Simulation summary

Formula & Space group & Case & Method & Remark & Result \\
\hline
transition state for the gas-phase ligand-exchange reaction CoCl$_{2}$ + SiH$_{2}$I$_{2}$ → CoClI + SiH$_{2}$ClI & - & on the quartet potential energy surface & ωB97X-D3(BJ) & - & magnitude of the imaginary wavenumber 189 cm⁻¹; d(Co–I) of the additional bond between the reactants 2.72 Å; Mayer bond index of the additional Co–I bond joining the two reactants 0.46; total Hirshfeld charge of the reactant 1 fragment -0.16 e; summed atomic spin populations Σρ_spin of the reactant 1 fragment 2.83 \\
substitutional hydrogen on an oxygen site, H_O, in amorphous indium gallium zinc oxide (In:Ga:Zn = 1:1:4) & - & - & HISS & a learned potential made the glass; not checked against measurements & standard deviation across sites of the minimum activation energy for a single hop of H from a metal to a hydroxyl, in the +1 charge state 0.31 eV \\
Si(100)-(2×1) with every dimer capped by one OH and one H, the OH groups aligned on one side of the row & - & C atom (bonded to 3 H and C; one of 4 alike) of intact adsorbed Hf(NEtMe)4, adsorbed at a surface density of 0.42 × 10¹⁴ per cm² & PBEsol ΔSCF on r²SCAN+rVV10 geometries & not checked against measurements; the surface is metastable, as it has a lower form; at best metastable, as a reacted form is lower & C 1s BE shift referenced to C attached to 3 H and one C in TEMAHf vapor -0.63 eV \\
α-alumina & R-3c & substitutional Zn impurity at the Al site next to a substitutional Hf impurity at the Al site (Zn$_\text{Al}$–Hf$_\text{Al}$), charge -1, spin 1/2, about C1 symmetry, nucleus: Al with 6 O at 1.81 to 2.00 Å, 3.27 Å from the atom with the most spin & r²SCAN on HSE06 geometries & - & e²qQ/h of ²⁷Al -3.68 MHz; N↑ − N↓ in the atom's Voronoi cell 0.006 electrons \\